Simulation summary

rev-vdW-DF2 run on CoFePI [No. 25], nanosheet, 3-layer finished: electronic DOS in a window of about ±0.2 eV centered on the Fermi energy = 0.612 states/eV per atom
DFT-HSE06 run on CuHg2GaS4 [I-4], Ag substituting for Hg (site 2 of 2), 25% Ag finished: calculated largest energy gap near the Fermi level = 1.146 eV, calculated occupied-unoccupied gap = 0.000 eV
DFT-r2SCAN run on Ti₃ScMg₂S₈ [No. 166], Se on the S site (Se_S) (next to 1 Mg and 3 Ti), 1/16 substitution finished: lattice parameter along the a axis = 7.260 angstrom, unit-cell edge length c = 18.51 angstrom, avg. dopant–NN distance (4 neighbors) = 2.599 angstrom, change in average atomic volume = 1.061 %
rev-vdW-DF2 run on GaTiHfC [No. 164], Ge on the C site (Ge_C) (next to 6 Ti), 1/8 substitution finished: electronic DOS in a window of about ±0.4 eV centered on the Fermi energy = 0.398 states/eV per atom